When a V<sub>O</sub>-Zr<sub>Hf</sub> pair in baddeleyite-type hafnium dioxide (charge -1, spin 1/2, on the O site with 4 Hf at a mean 2.20 Å, about C1 symmetry, nucleus: Hf with 6 O at 2.02 to 2.28 Å, 3.28 Å from the atom with the most spin) is calculated with PBEsol on HSE06 geometries (remark: hardly checked against measurements for such a metal; the orbital term is left out, and may be large; the isotropic part lacks core polarization), the isotropic ¹⁷⁷Hf hyperfine coupling a is 2.21 MHz and the axial ¹⁷⁷Hf hyperfine coupling b (A∥ = a + 2b) is -2.49 MHz. When a Ta<sub>Hf</sub>-Al<sub>Zr</sub> pair in ordered Hf<sub>0.5</sub>Zr<sub>0.5</sub>O<sub>2</sub> (Pc, monoclinic) (polar orthorhombic phase, Hf and Zr in alternate (001) planes, charge -1, spin 1/2, about C1 symmetry, nucleus: Hf with 7 O at 2.09 to 2.32 Å, 3.42 Å from the atom with the most spin) is calculated with PBEsol on HSE06 geometries (remark: hardly checked against measurements for such a metal; the isotropic part lacks core polarization), the isotropic ¹⁷⁷Hf hyperfine coupling a is 6.58 MHz and the axial ¹⁷⁷Hf hyperfine coupling b (A∥ = a + 2b) is -0.59 MHz.